Cd5ZnSe5Te in P1 by LAK -> calculated largest gap near EF 1.396 eV, calculated HOMO-LUMO gap 1.396 eV
β-Si3N4, Nb on the Si site, 4.17% Nb doping by r2SCAN-L -> calculated largest gap near EF 1.915 eV, calculated HOMO-LUMO gap 0.837 eV [lab value: undoped Si3N4 (amorphous): band gap = 5.0 eV (298 K)]
double perovskite Sr2AlTaO6, Ag on the Al site, substitution level 1/4 by r2SCAN -> calculated largest gap near EF 2.527 eV, calculated HOMO-LUMO gap 0.000 eV
Hg2Zn4S5Se in P3m1 by LDA -> calculated largest gap near EF 0.417 eV, calculated HOMO-LUMO gap 0.417 eV